Calculated properties

A Zn atom (bonded to 4 O; 2.78 Å from the defect) at interstitial H (charge +1; as a hydroxyl; nearest metals Zn at 2.6 Å, Zn at 2.7 Å, Zn at 2.8 Å, Zn at 3.0 Å and Zn at 3.0 Å) in amorphous Ga-Zn mixed oxide with a molar Ga-to-Zn ratio of 1:5 was studied in r²SCAN (remark: such values missed their lab check; a learned potential made the glass; includes a lasting rearrangement of the glass; the sign means little, as η is near 1), where its nuclear quadrupole coupling constant C_Q of ⁶⁷Zn equals 23.0 MHz and its asymmetry parameter η of the electric field gradient tensor equals 0.96.
A Zn atom (bonded to 4 O at 1.90 to 2.08 Å) in a-InGaZnO4 model prepared by cooling at 3 K/ps (quenched structure 5, no defects) was studied in LAK on r2SCAN geometries (remark: such values missed their lab check; a learned potential made the glass), where its nuclear quadrupole coupling constant C_Q of ⁶⁷Zn equals -19.7 MHz.
Within LAK on r2SCAN geometries, a Zn atom (bonded to 3 O and 1 H; to 4 O without the defect; 1.72 Å from the defect) at an O vacancy holding one H (charge +1; as H on metal; the missing O was bonded to 2 In and 2 Zn; nearest metals Zn at 1.8 Å, Zn at 1.9 Å, In at 2.2 Å, In at 2.6 Å and Ga at 3.4 Å) in amorphous oxide with a metal composition of In:Ga:Zn = 2:1:2 (remark: such values missed their lab check; a learned potential made the glass) is found to have a nuclear quadrupole coupling constant C_Q of ⁶⁷Zn of -22.1 MHz.
Within LAK on r2SCAN geometries, a Zn atom (bonded to 4 O at 1.91 to 2.09 Å) in amorphous oxide with a metal composition of In:Ga:Zn = 1:1:2 (quenched structure 2, no defects) (remark: such values missed their lab check; a learned potential made the glass; the sign means little, as η is near 1) is found to have a nuclear quadrupole coupling constant C_Q of ⁶⁷Zn of 29.0 MHz.
A Zn atom (bonded to 4 O; 3.95 Å from the defect) at an O vacancy holding two H (charge 0; as two H on metals; the missing O was bonded to 2 Ga and 2 Zn; nearest metals Zn at 1.8 Å, Ga at 2.0 Å, Ga at 2.1 Å, Zn at 2.3 Å and Ga at 3.3 Å) in amorphous Ga-Zn mixed oxide with a molar Ga-to-Zn ratio of 5:1 was studied in r²SCAN (remark: such values missed their lab check; a learned potential made the glass), where its nuclear quadrupole coupling constant C_Q of ⁶⁷Zn equals -13.2 MHz and its asymmetry parameter η of the electric field gradient tensor equals 0.28.
A Zn atom (bonded to 4 O; 3.84 Å from the defect) at an O vacancy holding one H (charge -1; as H on metal; the missing O was bonded to 1 In and 2 Ga; nearest metals Ga at 1.5 Å, In at 1.6 Å, Ga at 2.3 Å, Ga at 3.3 Å and Zn at 3.6 Å) in amorphous oxide with a metal composition of In:Ga:Zn = 1:4:1 was studied in HSE06 on r2SCAN geometries (remark: such values missed their lab check; a learned potential made the glass; metals trap two of the electrons, and in HSE06 such forms are almost never as stable as charge +1), where its nuclear quadrupole coupling constant C_Q of ⁶⁷Zn equals 30.1 MHz.
Within HSE06 on r2SCAN geometries, a Zn atom (bonded to 4 O; 3.00 Å from the defect) at an O vacancy (charge 0; the missing O was bonded to 1 In and 2 Zn; nearest metals Zn at 1.6 Å, Zn at 1.7 Å, In at 1.9 Å, Zn at 3.0 Å and Zn at 3.0 Å) in amorphous oxide with a metal composition of In:Ga:Zn = 1:3:6 (remark: such values missed their lab check; a learned potential made the glass) is found to have a nuclear quadrupole coupling constant C_Q of ⁶⁷Zn of -17.0 MHz.
A Zn atom (bonded to 4 O at 1.98 to 2.12 Å) in amorphous oxide with a metal composition of In:Ga:Zn = 1:3:2 (quenched structure 2, no defects) was studied in r2SCAN with semicore states (remark: such values missed their lab check; a learned potential made the glass), where its nuclear quadrupole coupling constant C_Q of ⁶⁷Zn equals -21.7 MHz.
Within r2SCAN with semicore states, a Zn atom (bonded to 4 O at 1.92 to 2.10 Å) in amorphous In-Zn mixed oxide with a molar In-to-Zn ratio of 1:3 (quenched structure 1, no defects) (remark: such values missed their lab check; a learned potential made the glass) is found to have a nuclear quadrupole coupling constant C_Q of ⁶⁷Zn of 37.5 MHz.
Within LAK on r2SCAN geometries, a Zn atom (bonded to 4 O; 3.70 Å from the defect) at an O vacancy (charge 0; the missing O was bonded to 2 In and 2 Zn; nearest metals In at 1.4 Å, Zn at 2.2 Å, Zn at 2.6 Å, Zn at 2.6 Å and In at 2.7 Å) in amorphous In-Ga-Zn oxide (In:Ga:Zn = 5:1:6) (remark: such values missed their lab check; a learned potential made the glass) is found to have a nuclear quadrupole coupling constant C_Q of ⁶⁷Zn of 15.4 MHz.
Within r2SCAN with semicore states, a Zn atom (bonded to 4 O at 1.91 to 2.12 Å) in amorphous Ga-Zn oxide (Ga:Zn = 1:2) (defect-free, quenched sample 2) (remark: such values missed their lab check; a learned potential made the glass) is found to have a nuclear quadrupole coupling constant C_Q of ⁶⁷Zn of 29.8 MHz.
A Zn atom (bonded to 4 O; 3.53 Å from the defect) at an O vacancy (charge 0; the missing O was bonded to 2 In, 1 Ga and 1 Zn; nearest metals Zn at 1.4 Å, In at 2.3 Å, In at 2.4 Å, Ga at 2.4 Å and Zn at 3.5 Å) in amorphous oxide with a metal composition of In:Ga:Zn = 2:1:1 was studied in r²SCAN (remark: such values missed their lab check; a learned potential made the glass; it may ionize in a larger cell), where its nuclear quadrupole coupling constant C_Q of ⁶⁷Zn equals 20.8 MHz and its asymmetry parameter η of the electric field gradient tensor equals 0.25.
A Zn atom (bonded to 4 O; 4.00 Å from the defect) at an O vacancy holding one H (charge -1; as H on metal; the missing O was bonded to 4 In; nearest metals In at 1.9 Å, In at 2.1 Å, In at 2.3 Å, In at 2.6 Å and Zn at 3.1 Å) in amorphous In-Zn oxide (In:Zn = 1:1) was studied in r²SCAN (remark: such values missed their lab check; a learned potential made the glass; it may ionize in a larger cell; metals trap two of the electrons, and in HSE06 such forms are almost never as stable as charge +1), where its nuclear quadrupole coupling constant C_Q of ⁶⁷Zn equals 25.1 MHz and its asymmetry parameter η of the electric field gradient tensor equals 0.55.
Within HSE06 on r2SCAN geometries, a Zn atom (bonded to 4 O; 3.85 Å from the defect) at an O vacancy (charge +2; the missing O was bonded to 1 In, 1 Ga and 1 Zn; nearest metals Zn at 2.1 Å, Ga at 2.4 Å, In at 2.5 Å, In at 3.0 Å and Zn at 3.0 Å) in amorphous In-Ga-Zn oxide (In:Ga:Zn = 4:2:3) (remark: such values missed their lab check; a learned potential made the glass) is found to have a nuclear quadrupole coupling constant C_Q of ⁶⁷Zn of 21.2 MHz.